Calculated properties

Q: What does r2SCAN give for triclinic In2GaAlO6 [P-1]?
A: The shear modulus G is 67 GPa and the Young's modulus is 176 GPa.

Task: estimate the r²SCAN+U result for natrotantite (Na2Ta4O11) (no spin).
Answer: shear modulus G 58 GPa and Young's modulus 156 GPa